Computed values

- clean (-111)-oriented monoclinic HfO2 surface, C atom (in C9H17N2Zr; bonded to 3 H and N; 1.7 Å above the adsorbate-free surface's top heavy atom; one of 3 alike) of the adsorbed product of the step ZrCp(NMe2)3 → Zr(C5H5)(NMe2)2* + NMe2*, 0.76 nm⁻² coverage: r2SCAN on r2SCAN+rVV10 geometries (remark: the product may have lower forms) ground-state Bader charge of C 0.26 e, final-state Bader charge of C, including the core-hole charge -0.82 e, number of electrons gained by the adsorbate on core-hole formation from Bader analysis, which overestimates the charge transfer 0.18, spread of initial-state C 1s binding-energy shifts over like sites (maximum minus minimum) 0.35 eV
- bare β-Si3N4(0001), C atom (bonded to H and 2 C; C-C 1.36 to 1.45 Å; 3.1 Å above the adsorbate-free surface's top heavy atom) of adsorbed MgCp2 (with a ligand detached from its metal), coverage 0.67 per nm²: r2SCAN on r2SCAN+rVV10 geometries (remark: the surface is metastable, as it has a lower form; partly dissociated, with a bond stretched by over 18%; at best metastable, as a reacted form is lower) ground-state Bader charge of C -0.21 e